A neutral Au vacancy (next to 8 Al and 3 Au) in CoAu3Al6 (P3m1) (40-atom cell, from the pure elements) was studied in MACE-MPA-0 (machine-learned potential), where its formation energy E_f equals 1.48 eV.